DFT results

crystal; system; functional; C 2p character of the orbital vacated on vertical ionization [%]; r_rms of the orbital vacated on vertical ionisation [angstrom]
gaseous ZrPh(OMe)3; name: trimethoxo(phenyl)zirconium; ωB97M-V//ωB97X-D3(BJ); 95; 1.9